compound, case, method, remark, transition level ε(0/2-) measured down from the CBM [eV], transition level ε(0/1-) measured down from the CBM [eV], transition level ε(1-/2-) measured down from the CBM [eV]
an interstitial O2 molecule in amorphous InGaZnO4, "at a site beside a void where it rests at charge 0 as a triplet O2 molecule, with O bonded to In at 2.63 Å, and O bonded to no metal", HSE06, "a learned potential made the glass; not checked against measurements, and a related check on crystals missed; one site in one model", 0.33, 0.18, 0.47